Simulation summary

Formula; Case; Functional; Remark; Result
OH-terminated amorphous SiO2 (4.1 OH nm⁻²); "HfCl4 adsorbed on a full inhibitor layer of pivalic acid (bound by tBuCOOH + OH* → C5H9O2* + H2O; 2.8 per nm²), less one molecule per cell,, surface cell area 1.45 nm²"; transition-state theory on rev-vdW-DF2//r²SCAN+rVV10; "not checked against measurements; one patch of a glass that a learned potential made; the slab has a lower form; with estimated vibrations"; "k_B T² d ln k_des/dT for molecular desorption at 250 °C 0.96 eV; log10 of the rate coefficient for molecular desorption in s⁻¹ at 150 °C 6.0; log10 of the rate coefficient for molecular desorption in s⁻¹ at 250 °C 8.2; log10 of the rate coefficient for molecular desorption in s⁻¹ at 350 °C 9.7"
amorphous Si3N4 with 4.3 NH2 and 4.3 NH per nm², carrying the product of Ru(chd)(CO)3 → Ru(chd)(CO)2* + CO; H2 adsorbed, surface cell area 1.16 nm²; transition-state theory on optB88-vdW//r²SCAN+rVV10; "not checked against measurements; one patch of a glass that a learned potential made; the slab has a lower form"; "k_B T² d ln k_des/dT for molecular desorption at 250 °C 0.12 eV; log10 of the rate coefficient for molecular desorption in s⁻¹ at 150 °C 11.7; log10 of the rate coefficient for molecular desorption in s⁻¹ at 250 °C 12.0; log10 of the rate coefficient for molecular desorption in s⁻¹ at 350 °C 12.1; log10 of the rate coefficient for molecular desorption in s⁻¹ at 450 °C 12.2"
bare tungsten(110); "Mo(CO)6 adsorbed on a full inhibitor layer of bis(dimethylamino)dimethylsilane (bound by SiMe2(NMe2)2 → SiC4H12N* + C2H6N*; 1.3 per nm²), less one molecule per cell,, surface cell area 1.48 nm²"; transition-state theory on optB88-vdW//r²SCAN+rVV10; "not checked against measurements; the adsorbed molecule has taken so much charge that it has all but reacted; with estimated vibrations"; "k_B T² d ln k_des/dT for molecular desorption at 250 °C 4.34 eV; log10 of the rate coefficient for molecular desorption in s⁻¹ at 150 °C -32.2; log10 of the rate coefficient for molecular desorption in s⁻¹ at 250 °C -22.3; log10 of the rate coefficient for molecular desorption in s⁻¹ at 350 °C -15.6"
amorphous Al2O3 with 7.2 OH per nm²; "MoO2Cl2 adsorbed on a full inhibitor layer of CF3COOH (bound by CF3COOH + OH* → C2O2F3* + H2O; 3.6 per nm²), less one molecule per cell,, 1.11 nm² cell"; transition-state theory on r²SCAN+rVV10; "not checked against measurements; one patch of a glass that a learned potential made; the slab has a lower form; with estimated vibrations"; "k_B T² d ln k_des/dT for molecular desorption at 400 °C 1.19 eV; log10 of the prefactor of molecular desorption in s⁻¹ at 400 °C 18.5; log10 of the rate coefficient for molecular desorption in s⁻¹ at 250 °C 7.0; log10 of the rate coefficient for molecular desorption in s⁻¹ at 400 °C 9.6; log10 of the rate coefficient for molecular desorption in s⁻¹ at 550 °C 11.2"